First-principles data

At the r²SCAN+rVV10 with HSE06 band edges level, hexagonal Hf (0001)/t-ZrO2 (101) (remark: this method failed a lab check: a barrier's change between two metals on one substrate) shows an n-type Schottky barrier of 1.03 eV and a p-type Schottky barrier of 4.66 eV.